crystal	case	functional	remark	¹⁷O C_Q [MHz]	quadrupolar asymmetry
a-InGaZnO4 (cooling rate 3 K/ps)	O atom (neighbours Ga at 1.81 Å (which has 4 O), Zn at 1.93 Å (4 O), Ga at 1.95 Å (4 O); 2.59 Å from the defect) at interstitial H (charge -1; as H on metal; nearest metals Ga at 1.6 Å, Zn at 2.0 Å, Zn at 2.4 Å, Ga at 3.1 Å and Zn at 3.1 Å)	HSE06 on r2SCAN geometries	such values missed their lab check; a learned potential made the glass; usually not the lowest form at this charge	3.67	0.80